At the DFT (PBEsol) level, Zr2Ir3Cd2 in R-3m (+1.2% uniaxial strain along [1-100]) shows a calculated energy gap of 0.00 eV.

At the EAM (force field) level, Ti3CuAl2 in P2/m shows a bulk modulus of 100 GPa.

According to PET-OMAD-S (machine-learned potential), In3AlAs2P2 in Cmm2 has an atomic volume of 25.4 Å³/atom.

At the HSE06 hybrid DFT level, ZnSeF in C2 shows an atomic volume of 22.8 Å³/atom.

According to DFT (PBEsol), B4AlSb3As2 in Imm2 (uniaxial strain ε = +1.5% along [001]) (remark: without LO-TO splitting) has a highest-frequency Γ mode without LO–TO splitting of 620 cm⁻¹.

According to DFT (PBEsol), In8P7As in P3m1 has a vt (polycrystal) of 2.518 km s⁻¹ and a Debye temperature ΘD from the average sound velocity of 283.5 K.

At the r2SCAN meta-GGA level, Al2PAs in P-4m2 shows a unit cell dimension a of 3.941 angstrom, a lattice parameter c of 5.572 angstrom, a density of 3.068 g/cm3, an average nearest-neighbor distance ⟨dNN⟩ of 2.400 angstrom, a min. P–1NN distance of 2.387 angstrom and a longest center-to-vertex distance in the P coordination polyhedron of 2.387 angstrom.

At the RPA@r2SCAN level, ZnSiN2 in I-42d shows an E_form of -0.92 eV/atom.

At the DFT (PBEsol) level, MgMoN2 in P63/mmc (+1.6% biaxial strain in the (11-20) plane) (remark: without LO-TO splitting) shows a highest-frequency Γ mode without LO–TO splitting of 757 cm⁻¹.

According to HSEsol, Ti3In2Al in P4/mmm (on the lattice of Sc3In2Al) has a calculated energy gap of 0.00 eV.

According to PET-OMat-S (machine-learned potential), ZrMoN2 in Amm2 has a bulk modulus of 274 GPa.

At the EAM (force field) level, Mo3Co in Pm-3n shows a lowest zone-center optical phonon frequency (negative if imaginary) of 145.1 cm⁻¹.

At the DFT (PBEsol) level, K2Zn2PAs in P-6m2 shows an atomic volume of 24.8 Å³/atom.

At the DFT (PBEsol) level, ScMoV4 in F-43m shows an atomic volume of 14.7 Å³/atom.

According to r2SCAN meta-GGA, Ti2Au2InGa3 in Fmmm has an atomic volume of 16.8 Å³/atom.

At the r2SCAN meta-GGA level, Nb2WTiC4 in Cm shows a calculated energy gap of 0.00 eV.

At the WC level, TlPO4 in I-4 shows a lowest zone-center optical phonon frequency (negative if imaginary) of 99.40 cm⁻¹.

At the HSE06 hybrid DFT level, Ti5MoAu2 in P-4m2 shows a calculated energy gap of 0.00 eV.

According to SevenNet-l3i5 (machine-learned potential), Eu4O4SeS in C2/m has an atomic volume of 18.8 Å³/atom.

According to HSEsol, ZnS in P3m1 (biaxially strained by +2% in the (11-20) plane, cell otherwise fixed) has a calculated energy gap of 3.01 eV. In the lab, unstrained ZnS (phase not stated) shows a band gap of 3.54 eV (300 K, direct).

According to DFT-LDA, Mg2Sc2Cu in I4/mmm (uniaxial strain ε = -1% along [100]) has a density of states N(E) averaged over approximately EF ± 0.2 eV of 0.956 states/eV per atom.

According to DFT (PBEsol), chalcopyrite CuGaS2 (biaxially strained by +1.5% in the (001) plane, cell otherwise fixed) has a strain energy of 4.712 meV per atom and a mean biaxial stress (tension positive) of 2.663 GPa.

According to PBEsol+DMFT, Sc3RhZn2 in P4/mmm has a highest long-lived on-site d-electron moment in the paramagnetic (PM) phase of 0.054 μB, a largest instantaneous d-electron local moment of 1.186 μB and a QP mass enhancement of 1.017.

At the N12 level, ZrHfZn in I4mm shows an E_form of -0.15 eV/atom.